According to PBEsol, diffusion of Ru along the Σ3 (112) symmetric tilt grain boundary with a [1-10] tilt axis in bcc Mo (remark: the same calculation in r2SCAN missed its lab check) has an energy of substitutional Ru relative to the lowest-energy Ru configuration there of 0.00 eV and an energy difference between the substitutional Ru–vacancy pair on Mo sites and the most stable state of Ru there of 2.48 eV.
At the r²SCAN level, volume diffusion of ruthenium in copper (remark: this method missed its lab check) shows an energy of substitutional Ru relative to the lowest-energy Ru configuration there of 0.00 eV and an energy difference between the substitutional Ru–vacancy pair on Cu sites and the most stable state of Ru there of 1.13 eV.
According to r²SCAN, ruthenium grain-boundary diffusion along the CSL Σ5 (310)[001] symmetric tilt boundary in face-centred cubic iridium (remark: this method missed its lab check) has an energy of substitutional Ru relative to the lowest-energy Ru configuration there of 0.00 eV and an energy of interstitial or interstitialcy Ru above the most favourable Ru configuration there of 1.66 eV.